Computed values

Formula	System	Method	Remark	Dissociation energy at 0 K [eV]
unimolecular decomposition OsOCl⁻ → O + OsCl⁻ in vacuum	-	ωB97M-V//ωB97X-D3(BJ)	not checked against measurements; spin-contaminated	6.40
gas-phase dissociation GeH2(NMe2)⁻ → GeH(NMe2)⁻ + H	-	ωB97M-V//ωB97X-D3(BJ)	not checked against measurements	2.96
gas-phase fragmentation [MnS2]⁺ (rearranged structure) → S⁺ + MnS	-	ωB97M-V//ωB97X-D3(BJ)	not checked against measurements; unsure, as CCSD(T) disagrees; spin-contaminated	5.43
gas-phase dissociation InMe2(SiH3)⁻ → InMe2⁻ + SiH3	-	ωB97M-V//ωB97X-D3(BJ)	not checked against measurements	2.12
unimolecular decomposition RuO(OH)⁻ → O + Ru(OH)⁻ in vacuum	-	ωB97M-V//ωB97X-D3(BJ)	not checked against measurements; a ground state's spin is unsure	5.79
dissociation of RuF2Cl2⁻ into RuFCl2 and F⁻ in the gas phase	-	ωB97M-V//ωB97X-D3(BJ)	not checked against measurements	4.39
gas-phase dissociation Si(OMe)2(OtBu)⁻ → Si(OMe)(OtBu) + OCH3⁻	-	ωB97M-V//ωB97X-D3(BJ)	not checked against measurements	2.69
gas-phase dissociation Htriaz⁻ → (CH3)2CHNNNH + iPr⁻	parent molecule: 1,3-diisopropyltriazene	ωB97M-V//ωB97X-D3(BJ)	not checked against measurements; more diffuse functions might bind the anion more; the ion is at best metastable	2.96
unimolecular decomposition MoO2HCl⁻ → Cl + MoO2H⁻ in vacuum	-	ωB97M-V//ωB97X-D3(BJ)	not checked against measurements	4.68
gas-phase dissociation Ir(OMe)3⁻ → Ir(OMe)2 + OCH3⁻	-	ωB97M-V//ωB97X-D3(BJ)	not checked against measurements; a ground state's spin is unsure	2.57
Mo(OH)3⁻ + OH dissociation channel of gas-phase Mo(OH)4⁻	-	ωB97M-V//ωB97X-D3(BJ)	not checked against measurements; a ground state's spin is unsure	3.70
gas-phase dissociation CuCp(py)⁻ → Cu(py)⁻ (as loosely held pieces) + Cp	py: pyridine	ωB97M-V//ωB97X-D3(BJ)	not checked against measurements	2.97
the gas-phase dissociation PtHMe3⁺ → PtMe3 + H⁺	-	ωB97M-V//ωB97X-D3(BJ)	not checked against measurements	8.00
the gas-phase dissociation Et2O⁺ → OEt⁺ (rearranged) + C2H5	parent molecule: diethyl ether	ωB97M-V//ωB97X-D3(BJ)	not checked against measurements	0.46
gas-phase dissociation Ru(MeCp)(dmpd)⁻ (rearranged) → Ru(dmpd)⁻ + MeCp	dmpd: 2,4-dimethylpentadienyl	ωB97M-V//ωB97X-D3(BJ)	not checked against measurements; the ion is at best metastable	4.30
unimolecular decomposition RhFCl2⁻ → Cl + RhFCl⁻ in vacuum	-	ωB97M-V//ωB97X-D3(BJ)	not checked against measurements; a ground state's spin is unsure	2.94
dissociation of gaseous RuH(PF3)⁻ into RuH and PF3⁻	-	ωB97M-V//ωB97X-D3(BJ)	not checked against measurements	3.61
the gas-phase dissociation GaCl2(OMe)⁻ → GaCl2 + OCH3⁻	-	ωB97M-V//ωB97X-D3(BJ)	not checked against measurements	3.64
the gas-phase dissociation B(OEt)2⁺ → B(OEt) + OEt⁺ (rearranged)	-	ωB97M-V//ωB97X-D3(BJ)	not checked against measurements	4.12
gas-phase dissociation InMeF⁻ → InMe + F⁻	-	ωB97M-V//ωB97X-D3(BJ)	not checked against measurements	2.22
gas-phase dissociation SnH2(OMe2)⁺ → SnH2 + Me2O⁺	-	ωB97M-V//ωB97X-D3(BJ)	not checked against measurements	3.08
gas-phase dissociation (SiMe2OMe)2O⁻ (in loosely held pieces) → CH3Si(O)(CH3)OSi(CH3)2OCH3⁻ + CH3	parent molecule: 1,3-dimethoxytetramethyldisiloxane	ωB97M-V//ωB97X-D3(BJ)	not checked against measurements; the ion is at best metastable	0.19
gas-phase unimolecular decomposition of the SeH(SH) cation to Se(SH) + H⁺	-	ωB97M-V//ωB97X-D3(BJ)	not checked against measurements	7.52
gas-phase dissociation HfCl4(NMe3)⁻ → HfCl3(NMe3) + Cl⁻	-	ωB97M-V//ωB97X-D3(BJ)	not checked against measurements	2.23